Within r2SCAN meta-GGA, the (100) facet of Cu1 F6 Nb1 (space group Fm3̄m) (top layer F, then CuNbF₄, from the bulk band edges) is found to have an ionization energy of 5.2 eV.
The (100) facet of Bi2 Cu2 O2 S1 Te1 (space group P4mm) (top layer BiCuOTe, then BiCuOS, from the bulk band edges) was studied in r2SCAN meta-GGA, where its ionization energy equals 4.2 eV.
The (100) facet of In2 S2 Se1 (space group I4₁md) (top layer a half-occupied layer of S, then In, from the bulk band edges) was studied in HSE06 hybrid DFT, where its ionization energy equals 6.4 eV.
The (102) facet of boron sulfide (space group P2₁/c) (top layer B₂S₃, then B₂S₃, from the bulk band edges) was studied in r2SCAN+rVV10, where its ionization energy equals 6.5 eV.
The (110) facet of Ag1 Au1 O4 Sr2 (space group C2/m) (top layer a half-occupied layer of SrAg, then O, from the bulk band edges) was studied in r2SCAN meta-GGA, where its ionization energy equals 2.6 eV.
Within HSE06 hybrid DFT, the (011) facet of potassium aurate (space group Pmmm) (top layer O, then KAu, from the bulk band edges) is found to have an ionization energy of 6.0 eV.
Within HSE06 hybrid DFT, the (001) facet of Ag2 Be1 Si1 Te4 (space group I4̄) (top layer a half-occupied layer of AgBe, then 2 Te, from the bulk band edges) is found to have an ionization energy of 5.7 eV.
The (100) facet of N4 P2 Sn1 (space group Cmm2) (top layer a half-occupied layer of Sn₄N₄, then 4 P, from the bulk band edges) was studied in HSE06 hybrid DFT, where its ionization energy equals 6.0 eV.
The (110) surface of Ag2In2SeS3 (space group C2) (ending in Ag over S, from the bulk band edges) was studied in HSE06 hybrid DFT, where its ionization energy equals 6.0 eV.
Within HSE06 hybrid DFT, the (011) facet of Cl4 Na2 Ti1 (space group Pbam) (top layer NaCl, then Cl, from the bulk band edges) is found to have an ionization energy of 4.6 eV.
Within r2SCAN meta-GGA, the (100) facet of silver indium diphosphate (space group P2₁/c) (top layer O, then O and P, from the bulk band edges) is found to have an ionization energy of 7.4 eV.
Within HSE06 hybrid DFT, the (101̄1) facet of Cu3 S3 Se1 V1 (space group R3m) (top layer a half-occupied layer of Cu, then 2 S, from the bulk band edges) is found to have an ionization energy of 4.9 eV.